Computed values

## product adduct in the gas-phase ligand-exchange reaction of Ni(CH₂CHCH₂)₂ with Si₂H₆ to give NiH(CH₂CHCH₂) and CH₂CHCH₂SiH₂SiH₃, singlet
ωB97X-D3(BJ) results
entropy change from the isolated reactants at 298 K and 1 bar: -148.0 J/(mol K)
length of the shorter additional bond between the reactants (Ni-Si): 2.25 Å
Ni-Si Mayer bond index for the shorter of the additional bonds between the reactant fragments: 0.66
r(Ni-Si) for the longer additional inter-reactant bond: 2.28 Å
Mayer bond order of the longer additional Ni-Si bond between the two reactants: 0.59
C–Si bond length (additional bond between the reactants): 2.68 Å

## the reaction C2* → 2 C* on Al/Sc-terminated Al3Sc(111) precovered with 13.8 Al per nm², 1.16 nm² cell
harmonic transition-state theory on r2SCAN+rVV10//rev-vdW-DF2 results
remark: the same calculation in rev-vdW-DF2 missed its lab check on clean surfaces' barriers
base-10 logarithm of the forward reaction rate constant in s⁻¹ at 200 °C: 9.9
base-10 logarithm of the forward reaction rate constant in s⁻¹ at 300 °C: 10.5
base-10 logarithm of the forward reaction rate constant in s⁻¹ at 400 °C: 10.9
log10(k_rev/s⁻¹) at 300 °C, per site at unit coverages: -0.1

## one absorbed water molecule (undissociated or split into a hydroxyl pair) in an amorphous oxide with cation ratio In:Ga:Zn = 10:1:1, at a site beside a void where it rests at charge 0 as two hydroxyls, with O bonded to In at 2.12 Å, In at 2.14 Å, and O bonded to In at 2.12 Å, In at 2.18 Å, Fermi level at the conduction band minimum, against water vapour
HSE06 (relaxed in HSE06) results
remark: a learned potential made the glass; not checked against measurements, and a related check on crystals missed; without dispersion; one site in one model
formation energy in charge state 0: -1.21 eV

## SiMe3(NMe2) adsorbed on bare α-Al2O3(0001), coverage 0.73 per nm², intact
HSE06-D3//r2SCAN+rVV10 results
remark: not checked against measurements
adsorption energy (negative if bound): -2.55 eV

## B-Ta₂O₅ in #15, P-for-Ta substitution (PTa)
DD-RSH-CAM results
remark: this charge state isn't settled
distance between P and its nearest neighbor O in the +2 charge state: 1.50 Å
Δr(P) from the lattice site, q = +2: 0.68 Å
distance between P and its nearest neighbor O in the +1 charge state: 1.49 Å
Δr(P) from the lattice site, q = +1: 1.67 Å
distance between P and its nearest neighbor O in the 0 charge state: 1.48 Å
Δr(P) from the lattice site, q = 0: 1.64 Å

## AlN(0001), with NH2 on three in four of the top Al atoms and NH3 on the rest, surface Al atom (bonded to 3 N, and to Cl of the adsorbate; 2.0 Å below the adsorbate-free surface's top heavy atom) beside reacted SiCl4 (split into Cl3H2NSi (with NH2 from the slab, with no bond to the surface) and Cl (on Al)), coverage 1.00 per nm²
HSE06 ΔSCF on r2SCAN+rVV10 geometries results
remark: its lab check passed, but had no case like this; the slab has an unscreened polarization field; the slab's own field lowers the top's lines by roughly 0.55 eV against the substrate's; other products may be lower
ΔEB(Al 2p3/2) relative to the substrate line: 0.13 eV

## gas-phase reaction Al(CH3CH(CH2)CH3)2Cp → Al(CH3CH(CH2)CH3)Cp + CH3CH(CH2)CH3
PBE0-D3(BJ) results
remark: not checked against measurements
ΔrH(298 K): 293.2 kJ/mol
reaction entropy at 298 K and 1 bar: 199 J/(mol K)

## amorphous InGaZnO4 with 6.9 OH per nm², reaction O-H* + MoO2Cl2 → O-MoOCl2(OH)*, 1.16 nm² cell, gas at 10 Pa
transition-state theory on optB88-vdW//r2SCAN+rVV10 results
remark: r2SCAN+rVV10 missed its lab check on sticking probabilities; a lower path may exist; one patch of a glass that a learned potential made; the adsorbed molecule has a nearly broken bond; the slab has a lower form; with estimated vibrations
decadic logarithm of the rate coefficient in s⁻¹ for reaction out of the adsorbed state at 250 °C: 6.5

## the gas-phase dissociation SnCl(NH2)⁻ → Sn(NH2)⁻ + Cl
ωB97M-V//ωB97X-D3(BJ) results
remark: not checked against measurements
dissociation energy (T = 0 K): 4.43 eV

## BC(ads) on CoAl(110) with Al/Co termination
optB88-vdW//rev-vdW-DF2 results
remark: the same calculation in rev-vdW-DF2 missed its lab check
formation energy referenced to gas-phase BH₃, CH₄ and H₂: 1.32 eV

## pristine RuAl (110) facet, W atom (bonded to 6 Cl) of intact adsorbed WCl6, coverage 1.00 per nm²
r2SCAN+rVV10 results
remark: at best metastable, as a reacted form is lower
shortest W–Cl bond length: 2.26 Å
maximum W–Cl bond length: 2.51 Å
vertical offset Δz from the highest non-H atom of the pre-adsorption surface: 3.8 Å

## H_i in a-In-Ga-Zn-O (In:Ga:Zn = 2:3:1), charge -1, as a hydroxyl whose O is bonded to Ga at 1.86 Å, Ga at 2.18 Å, with the next O 1.62 Å from H
r²SCAN results
remark: a learned potential made the glass; this method's wavenumbers just missed their lab check
O-H stretching vibration wavenumber without anharmonic correction: 3177 1/cm
O–H bond length: 0.990 Å
net charge on H by Bader partitioning: 0.63 e

## Y5Si3H in P63/mcm, r2SCAN structure
r2SCAN with spin–orbit coupling results
remark: a lower, magnetic state may exist
(ρ₀λ)_a, constant mean free path: 42.7 ×10⁻¹⁶ Ω m²
ρ₀λ product along c (constant mean free path approximation): 21.5 ×10⁻¹⁶ Ω m²
ρλ (constant λ, from direction-averaged σ): 32.2 ×10⁻¹⁶ Ω m²

## HfO₂(1̄11) (monoclinic, clean surface), surface Hf atom (bonded to 6 O, and to N of the adsorbate; 0.9 Å below the adsorbate-free surface's top heavy atom) beside reacted SiMe2(NMe2)2 (split into C4H12NSi (on Hf and O) and C2H6N (on Hf)), coverage 0.76 per nm²
PBEsol ΔSCF on r2SCAN+rVV10 geometries results
remark: its lab check passed, but had no case like this; its calibration, in a metal, may not carry over; other products may be lower; less sure for a transition metal in a compound
Hf 4f7/2 XPS binding energy referred to the vacuum level of the surface before adsorption and calibrated to a single measured peak: 21.49 eV

## TaB₂ in #191, H bound to the Ta vacancy, H next to 1 B
RPBE on rescaled r2SCAN geometries results
remark: not checked against measurements; the real crystal is probably full of vacancies, unlike this ideal one
interstitial H–vacancy binding energy without zero-point correction (positive = attractive): 1.07 eV
trapping energy of interstitial hydrogen at the vacancy (positive if trapping is favourable, including r2SCAN zero-point energy): 1.09 eV

## the reactant complex of the gas-phase abstraction Ni(tmeda)Cl2 + SiH3 → Ni(tmeda)Cl + SiH3Cl, doublet; tmeda: tetramethylethylenediamine
PBE0-D3(BJ)//ωB97X-D3(BJ) results
remark: not checked against measurements
ΔH(298 K) relative to separated reactants: -110.2 kJ/mol

## gas-phase dissociation GeMeCl⁺ → GeCl + CH3⁺
ωB97M-V//ωB97X-D3(BJ) results
remark: not checked against measurements
dissociation energy (T = 0 K): 3.67 eV

## SeH⁻ + I dissociation channel of electron attachment to an isolated SeHI molecule
PBE0-D3(BJ)//ωB97X-D3(BJ) results
remark: not checked against measurements
0 K thermochemical threshold energy: -0.30 eV

## reaction NbH3Cp2(g) + 2 SiH4(g) → NbSi2(s) + 5 C2H2(g) + 11/2 H2(g)
ωB97M(2) with measured sublimation enthalpies and rev-vdW-DF2's formation energy of the solid results
remark: the same calculation in ωB97M-V missed its lab check
ΔH_rxn(298 K): 8.57 eV

## Fe in #229, (110) cleavage with Ni replacing Fe atoms at the fracture plane, 4.55 Ni per nm² or 1 per 4 primitive cells of the plane, neutral cell, cut between atomic planes 1.97 Å apart
r2SCAN on rescaled PBEsol geometries results
remark: not checked against measurements
ideal work of separation to form two relaxed surfaces: 4.93 J/m2

## Si(100)(2×1)-F, one F atop each dimer atom, etch step (*Ge)2(*GeF)SiF + F2(g) → (*Ge)2SiF2 + *GeF2 (F2 breaking the Si-Ge dimer bond; Ge in place of three of the site's Si neighbours), 1.18 nm² cell
rev-vdW-DF2//r2SCAN+rVV10 results
remark: not checked against measurements
reaction energy from the separated reactants to the product: -7.17 eV

## amorphous In-Ga-Zn oxide (In:Ga:Zn = 2:1:2), Zn atom (bonded to 4 O at 1.95 to 2.02 Å), defect-free, quenched sample 3
r²SCAN results
remark: such values missed their lab check; a learned potential made the glass; the sign means little, as η is near 1
C_Q(⁶⁷Zn): -13.8 MHz
ηQ: 0.98

## gas-phase dissociative ionization e⁻ + CH2NHMe → CH3NHCH⁺ + H + 2 e⁻, parent molecule: methylaminomethyl radical
ωB97M-V//ωB97X-D3(BJ) results
remark: not checked against measurements
0 K thermochemical threshold energy: 10.84 eV

## CuAl₂ in #140, Cu vacancy defect (VCu)
r²SCAN results
remark: not checked against measurements
activation volume of migration along the c axis: 1.3 Å³
Vineyard attempt frequency along c: 24 THz
unstable-mode frequency (magnitude) at the saddle point for diffusion along [001]: 3.3 THz

## m-ZrO₂, Cl-for-O substitution (ClO), charge 0, spin 1/2, on the O site with 3 Zr at a mean 2.09 Å, about C1 symmetry, nucleus: Zr with 7 O at 2.06 to 2.30 Å, 3.3 Å from the atom with the most spin
DD-PBE0 on HSE06 geometries results
site spin magnetisation (Voronoi-cell integration): 0.022 electrons

## In-Ga-Zn oxide (amorphous, 1:3:6 metal atomic ratio), O atom (bonded to 4 Zn at 1.90 to 2.03 Å), defect-free, quenched sample 4
HSE06 on r2SCAN geometries results
remark: such values missed their lab check; a learned potential made the glass
¹⁷O C_Q: -2.52 MHz

## the reaction MoCp2Cl2* + AlH2* → MoCp2Cl* + AlH2Cl* on Mo(110)
harmonic transition-state theory on RPBE//rev-vdW-DF2 results
remark: the path may rise further; the barrier may be far too high, as the path may not begin at the reactant's lowest pose; only an estimate, as no saddle converged
common logarithm of the rate constant of the forward reaction in s⁻¹ per site, at 200 °C and unit coverages: 5.1
common logarithm of the rate constant of the forward reaction in s⁻¹ per site, at 300 °C and unit coverages: 6.4
common logarithm of the rate constant of the forward reaction in s⁻¹ per site, at 400 °C and unit coverages: 7.3
log10(k_rev/s⁻¹) at 300 °C, per site at unit coverages: -16.2

## hydrogenated amorphous silicon carbide (SiC:H) with 42% H (modelled as Si40C44H60), reaction Si-CH3 + NH3 → Si-NH2 + CH4 of one molecule with one Si-CH3 bond, mean over 3 typical bonds
PBE0-D3(BJ) on r2SCAN+rVV10 geometries results
remark: barely checked against measurements; the glass is a bond-switching model; probably about 0.2 eV too low, to judge by coupled cluster on molecules
saddle-point energy (isolated molecule + pristine glass taken as zero): 2.62 eV
Ea (from the molecule's lowest state next to the bond): 2.62 eV

## an O vacancy near the interface of GeO2 on Ge(001), 2.5 Å into the amorphous GeO2 from interface 2, at a site bonded to 2 Ge, Fermi level at the VBM of Ge, against O2 molecules
HSE06 results
remark: one site in one model; not checked against measurements
defect formation energy in charge state +2: 5.07 eV
defect formation energy in charge state 0: 3.54 eV
defect formation energy in charge state -1: 4.73 eV

## L10 PdZn in #123, (111) top surface, current in that plane and perpendicular to [1-10], single crystal with fully diffuse surfaces
r2SCAN + a Boltzmann size-effect model results
remark: not checked against measurements; its bulk resistivity comes from a calculation that missed its lab check
resistivity of a 5 nm wide square wire at 295 K: 15.1 μΩ-cm
resistivity of a 10 nm wide square wire at 295 K: 9.66 μΩ-cm
resistivity of a 20 nm wide square wire at 295 K: 6.64 μΩ-cm

## perovskite SrHfO3 with 6 Ca for Sr in 8 formula units, one quasi-random cell, stress-free, space group P21/m, pseudocubic axes a ≤ b ≤ c, single domain at 0 K and fixed strain
r2SCAN+rVV10 with PBEsol's Born charges and ε∞ results
remark: not checked against measurements
effective k value along a over ±1 MV/cm: 32.6
polarization change ΔP along a under an applied field of 1 MV/cm: 2.80 μC cm⁻²
energy storage density (ESD) for a field of 1 MV/cm parallel to a: 1.39 J/cm³

## formation of [Bi(H₂PO₄)(H₂O)₇]²⁺ from [Bi(H₂O)₈]³⁺ and H₂PO₄⁻ in aqueous solution with release of H₂O, ligand, in any protonation state: phosphate
PBE0-D3(BJ)/SMD//B3LYP-D4 with 12 explicit outer waters results
remark: the same calculation in ωB97M-V/SMD missed its lab check; the method's mean absolute error on like measurements is 2.2 log units
binding constant expressed as log10 K at 25 °C: 2.8